Calculated properties

HSE06 predicts that Ti₂V₃ in Fmmm, orthorhombic has an E_form of 0.10 eV atom⁻¹.

HSE06 gives ZrNbMoN₃ in P3̄m1, trigonal (remark: doubtful: it includes the strain energy of another functional's geometry) an E_form of -1.00 eV atom⁻¹.

PBEsol+D3(BJ) gives ordered MgSi₀.₅Ge₀.₅As₂ in I4̄, tetragonal (remark: doubtful: it includes the strain energy of another functional's geometry) an E_form of -0.21 eV atom⁻¹.

mBEEF predicts that TiAgBr₆ in P1̄, triclinic (remark: doubtful: it includes the strain energy of another functional's geometry) has an E_form of -0.92 eV atom⁻¹.